Simulation summary

When Pd replacing Sn (Pd_Sn) in rutile tin(IV) oxide (charge +1, spin 1/2, about C2v symmetry, nucleus: Sn with 6 O at 2.05 to 2.10 Å, 5.49 Å from the atom with the most spin, mean of 2 alike) is calculated with hybrid DFT (HSE06) (remark: the isotropic part lacks core polarization), the smallest-magnitude principal value of the ¹¹⁹Sn hyperfine tensor is 7.42 MHz, the intermediate-magnitude principal value of the ¹¹⁹Sn hyperfine tensor is 8.05 MHz and the largest-magnitude ¹¹⁹Sn A-tensor principal component is 9.42 MHz.